Formula; Symmetry; System; Theory; Remark; Result; measured
orthorhombic RbOH; No. 63; +1% (001) biaxial strain; PBE; -; "maximum first-shell Rb–neighbour separation r_max 3.318 Å; out-of-plane strain normal to (001) -0.445 %"; -
fcc Fe; No. 225; -; SevenNet-l3i5 (machine-learned potential); not the ground state; "VRH shear modulus G 68.83 GPa; VRH Young's modulus 174.0 GPa; second-order elastic constant C11 139.5 GPa; second-order elastic constant C12 114.6 GPa; second-order elastic constant C44 174.3 GPa"; "Young's modulus 120 GPa (austenite (fcc), 1185 K, dynamic technique), C11 154 GPa (fcc, 1428 K), C12 122 GPa (fcc, 1428 K), C44 77 GPa (γ (fcc), single crystal, 1428 K, adiabatic, approximate); Fe (Im-3m): shear modulus 82 GPa (polycrystal, electrolytic)"